DFT results

[RPBE at r2SCAN's lattice] elemental silicon-I, O_i-C_i associate, charge 0, Cs symmetry, local vibrational mode: the 3rd highest of 5: vibrational wavenumber in the harmonic approximation using a cell with 64 sites and a single k point = 720 cm⁻¹
[DFT-PBEsol] a-SiO2 (4.1 OH/nm²), band of the Si-O stretch of OH bonded to Si (mixed with the bend of OH bonded to Si; motion of the slab's own bonds; the higher in wavenumber of 2 such; one mode per cell) at the reacting site after the step O-H* + HfCl4 → O-HfCl3* + HCl, A_cell = 1.5 nm² (remark: such values missed their lab check in r2SCAN+rVV10; one small patch, and a learned potential made the glass; the product may have lower forms): harmonic vibrational wavenumber ν̃ = 1051 cm⁻¹
[RPBE at r2SCAN's lattice] monoclinic hafnium dioxide (P21/c), N_i-H_i associate, charge 0, C1 symmetry, local vibrational mode: the 3rd highest of 4, a bend or wag of H across its bond to N: ω_harm = 967 cm⁻¹
[HSE06 at r2SCAN's lattice] β-Si3N4 (P63/m), B on Si's site next to O on N's site, charge 0, Cs symmetry, local vibrational mode: the only one, mainly a stretch of N-B (remark: may lie within the host's longitudinal optical band): ω_harm = 1179 cm⁻¹